Calculated properties

C on O's site in a stack of amorphous SiO2 between TaN(001) electrodes with 4.0 more O per nm², interface 1, 2.3 Å from the electrode's outermost plane, site bonded to 1 Si and 1 Ta, 8.0×10¹³ /cm² by r²SCAN (remark: one site in one model; only its sign was checked against measurements) -> shift of the electron barrier (positive if the effective work function rises) 0.20 eV
fluorinated monoclinic ZrO2(-111), with 18.0 F per nm², surface Zr atom (bonded to 5 F and 3 O; 1.8 Å below the surface's top heavy atom; one of 3 alike) by r2SCAN+rVV10 (remark: the surface is metastable, as it has a lower form) -> shortest bond length Zr-F 1.89 Å, longest bond length Zr-F 2.41 Å, shortest bond length Zr-O 2.03 Å, longest bond length Zr-O 2.19 Å
CH2NC on Al/Ir-terminated IrAl(110) by r2SCAN+rVV10//rev-vdW-DF2 (remark: the same calculation in rev-vdW-DF2 missed its lab check) -> formation energy (against CH4(g), NH3(g) and H2(g)) 3.33 eV
gaseous SnCl2Br2, name: dibromodichlorotin by binary-encounter-Bethe (BEB) theory on Hartree-Fock orbitals with an ωB97M-V threshold (remark: not checked against measurements) -> total electron-impact ionization cross section at 12 eV 0.108 Å², total electron-impact ionization cross section at 15 eV 2.02 Å², total electron-impact ionization cross section at 20 eV 6.39 Å², total electron-impact ionization cross section at 30 eV 11.8 Å², total electron-impact ionization cross section at 50 eV 15.8 Å², total electron-impact ionization cross section at 70 eV 16.3 Å²
amorphous In-Ga-Zn-O (In:Ga:Zn = 10:1:1), In atom (bonded to 5 O; 3.61 Å from the defect) at an O vacancy holding one H (charge +1; as H on metal; the missing O was bonded to 3 In; nearest metals In at 2.0 Å, In at 2.3 Å, In at 2.4 Å, In at 3.1 Å and In at 3.6 Å) by HSE06 on r2SCAN geometries (remark: such values missed their lab check, which had only other elements; a learned potential made the glass) -> quadrupole coupling C_Q of ¹¹⁵In -137 MHz
CO2* → CO* + O* on Rh(211) precovered with 15.0 O/nm², supercell area of 1.07 nm² by RPBE//rev-vdW-DF2 (remark: the surface itself rearranges; the barrier may be too high, as the path starts above the reactants' lowest state; the layer rearranges into a higher form than its reference, and a lower one may exist; the search may have missed a lower arrangement of the layer) -> activation barrier from the adsorbed reactant 3.21 eV
amorphous InGaZnO4 of low density (5.24 g/cm³), In atom (neighbours O at 2.06, 2.07, 2.16, 2.17 and 2.25 Å; nearest metal Ga at 2.91 Å; 6.5 Å from the defect) at an O vacancy (charge +1; the missing O was bonded to 2 In and 1 Ga; nearest metals In at 2.4 Å, In at 2.5 Å, Ga at 3.1 Å, Ga at 3.1 Å and In at 3.5 Å) by r²SCAN (remark: a learned potential made the glass; this form is never the stable one in HSE06) -> net s spin on the atom (in its PAW sphere) 0.004 electrons, net p spin on the atom (in its PAW sphere) 0.002 electrons, net d spin on the atom (in its PAW sphere) 0.000 electrons
wurtzite (B4) ZnO with a bare (10-10) surface, N atom (in C3H8N; bonded to 2 C, and to 2 Zn of the surface) of the adsorbed product of the step Hf(NEtMe)4 → Hf(NEtMe)3* + NEtMe*, surface concentration Γ = 0.75 nm⁻² by r2SCAN ΔSCF on r2SCAN+rVV10 geometries (remark: not checked against measurements; the product may have lower forms) -> core-level N 1s binding-energy shift (relative to N bonded to 2 C and Hf in gaseous Hf(NEtMe)4) 0.10 eV, initial-state part of the N 1s shift (relative to N bonded to 2 C and Hf in gaseous Hf(NEtMe)4) 1.37 eV, final-state (screening) part of the N 1s shift (relative to N bonded to 2 C and Hf in gaseous Hf(NEtMe)4) -1.27 eV
elementary step CHOH* → CH* + OH* over the Si termination of C49-TiSi2(021) indexed with a < c < b by rev-vdW-DF2 -> C-O distance in the transition state (breaking bond) 1.77 Å, magnitude of the transition state's imaginary frequency (rigid slab) 381 cm-1, net Bader charge on the adsorbate in the transition state -1.39 e, zero-point correction to the forward barrier -0.05 eV
monoclinic P21/c Hf0.5Zr0.5O2 with 6.25% cation-site Gd doping and 1.56% of O sites vacant for charge compensation, epitaxially strained to the (001) plane of the polar phase at -3% biaxial strain, in its own lowest-energy orientation, single Hf15Zr15Gd2O63 SQS by HSE06 on r2SCAN+rVV10 geometries (remark: not checked against measurements; 4f levels left out) -> highest filled level relative to the polar Pca21 film's (aligned at the anions) -0.09 eV, lowest empty level relative to the polar Pca21 film's (aligned at the anions) 0.29 eV
amorphous SiBCN network in which 8% of the atoms are hydrogen (simulation cell Si28B24N54C8H10), reaction B-N + H2 → B-H + H-N of one molecule with one B-N bond, at one 1.46 Å bond picked for a low transition state, with the attacked B bonded to 1 N and 2 C, and the leaving N to 1 B and 2 Si at angles of 98° and 130° to the bond, at the transition state by r2SCAN+rVV10 (remark: the glass is a bond-switching model; the attacked bond doesn't fully break) -> imaginary wavenumber with the rest of the glass held still 1285 cm-1, distance from the attacked B to the leaving N 1.62 Å, distance from the attacked B to the molecule's attacking H 1.32 Å, distance from the molecule's attacking H to the transferred H 1.05 Å, distance from the leaving N to the transferred H 1.33 Å
amorphous In-Ga-Zn-O (In:Ga:Zn = 4:2:3), Zn atom (neighbours O at 1.90, 1.90 and 2.07 Å; nearest metal In at 2.89 Å; 2.14 Å from the defect) at an O vacancy (charge +1; the missing O was bonded to 1 In, 1 Ga and 1 Zn; nearest metals In at 1.5 Å, Zn at 2.1 Å, Zn at 2.8 Å, Ga at 3.2 Å and Ga at 3.4 Å) by r²SCAN (remark: not checked against measurements; a learned potential made the glass; the isotropic part lacks core polarization; this form is never the stable one in HSE06) -> isotropic ⁶⁷Zn hyperfine coupling 54.5 MHz, principal ⁶⁷Zn hyperfine value (smallest in size) 48.6 MHz, principal ⁶⁷Zn hyperfine value (middle in size) 51.7 MHz, principal ⁶⁷Zn hyperfine value (largest in size) 63.3 MHz
Mo, after r2SCAN structural relaxation by PBEsol + Boltzmann transport with a constant relaxation time (remark: the same calculation in r2SCAN missed its lab check on Hall coefficients for a constant mean free path; the mean Hall coefficient's sign depends on the scattering that is assumed) -> ordinary weak-field Hall coefficient at 295 K (negative if electron-like) 0.902 ×10⁻¹⁰ m³/C
wurtzite BeO, complex formed by nitrogen replacing oxygen and a vacancy on the oxygen sublattice, in the most stable geometry along its diffusion pathway by GGA-PBEsol (remark: a rival form or path lies close; not checked against measurements) -> relaxation volume (charge +1, Fermi level at the valence band top) 6.7 Å³, relaxation volume (charge +1, Fermi level at the conduction band bottom) 14.4 Å³
ClF3/NiSi(010), clean surface, Pnma setting (b shortest), coverage 0.89 per nm², reacted: split into Cl (on Si) and 3 × F (on Si), 3 Cl-F bonds opened by r2SCAN+rVV10 (remark: not checked against measurements; the thin slab distorts; the surface is metastable, as it has a lower form) -> reactive adsorption energy from the gas (negative if exothermic) -14.14 eV
the reaction Ta(NH2)Br5* → Ta(NH)Br5* + H* on N-terminated ε-TaN(10-11) by harmonic transition-state theory on optB88-vdW//rev-vdW-DF2 (remark: the same calculation in rev-vdW-DF2 missed its lab check on barriers; a lower path, on which other bonds change too, may exist; the barrier may be far too high, as the path may not begin at the reactant's lowest pose) -> log10 of the forward rate constant in s⁻¹ (200 °C) 4.5, log10 of the forward rate constant in s⁻¹ (300 °C) 5.7, log10 of the forward rate constant in s⁻¹ (400 °C) 6.6, log10 of the backward rate constant in s⁻¹ (300 °C, per site at unit coverages) -6.9
amorphous In-Ga-Zn oxide (In:Ga:Zn = 2:3:1), O atom (bonded to 1 In and 2 Ga at 1.81 to 2.13 Å), defect-free, quenched sample 1 by r²SCAN (remark: such values missed their lab check; a learned potential made the glass) -> quadrupole coupling C_Q of ¹⁷O 5.24 MHz, field-gradient asymmetry η 0.83
gas-phase reaction Hf(NHMe)(NMe2)3 → HfH(NMe2)3 + HN=CH2 by PBE0-D3(BJ) (remark: not checked against measurements; the saddle lies below the separated products) -> activation enthalpy at 298 K (one step) 188.6 kJ/mol, activation entropy at 298 K and 1 bar (one step) -24 J/(mol K)
tetragonal (P42/nmc) HfO2 with Al on 12.5% of the cation sites, Si on 6.25% of the cation sites and compensating vacancies on 3.12% of the O sites, stress-free, one quasi-random Hf26Al4Si2O62 cell by r²SCAN (remark: the same calculation in r2SCAN+rVV10 missed its lab check; the tetragonal cell is distorted, and is tetragonal only on average) -> mean static permittivity (at fixed strain) 25.8, lowest principal static permittivity (at fixed strain) 17.9, middle principal static permittivity (at fixed strain) 24.9, highest principal static permittivity (at fixed strain) 34.4
bixbyite In2O3 in Ia-3, vacancy of In next to a vacancy of O, charge -1, on the In site with 6 O at 2.13 to 2.23 Å by r²SCAN -> Bader charge of O (mean over 2 atoms 2.4 Å from the defect's centre) -1.25 e, Bader charge of In (one atom 2.8 Å from the defect's centre) 1.86 e, Bader charge of O (one atom 2.8 Å from the defect's centre) -1.25 e, Bader charge of O (one atom 3.0 Å from the defect's centre) -1.25 e, Bader charge of In (one atom 3.1 Å from the defect's centre) 1.86 e, Bader charge of In (one atom 3.2 Å from the defect's centre) 1.86 e
Ir in Fm-3m, (501) surface, unreconstructed, vicinal to (100) by GGA-PBEsol (remark: not checked against measurements) -> work function 5.41 eV [measured: Ir (phase not stated): work function 5.4 eV (value at 0 K, vacuum thermionic emission)]
wurtzite GaN in P63mc, Na on Ga's site, net spin 3 μB at charge +1 and 2 μB at charge 0 by HSE (remark: the spin is unsure) -> transition level above valence band (+1/0) 0.45 eV, transition level below conduction band (+1/0) 2.77 eV
methylated amorphous SiO2 (a model of SiOCH), with 2.8 Si-CH3 and 1.4 OH per nm², reaction [C4H9O3P]H* + Ru(EtCp)(dmpd) → [C4H9O3P]Ru(EtCp)* + Hdmpd (Ru(EtCp)(dmpd) = (2,4-dimethylpentadienyl)(ethylcyclopentadienyl)ruthenium) at a full inhibitor layer of butylphosphonic acid (bound by BuPO3H2 + OH* → PC4H10O3* + H2O; 0.7 per nm²), 1.45 nm² cell by r2SCAN+rVV10 (remark: not checked against measurements; one patch of a glass that a learned potential made; the slab may have a lower form; the top may be a constrained point on the way into the layer) -> transition-state energy (relative to the separated reactants) 0.82 eV
N at the coincidence interface of Cu(111) with N-terminated WC-type TaN(0001), A = 0.66 nm² per solute, coincidence lattice of 4:3 surface meshes, azimuthal rotation 30°, TaN strained by -0.6% and -0.6% by RPBE (remark: the same calculation in r2SCAN missed its lab check; an idealized interface, with no sites tried inside the TaN; the fracture surfaces are metastable) -> Rice-Wang change in the work of separation per solute atom (negative if embrittling) (solute on the Cu fracture surface) -0.58 eV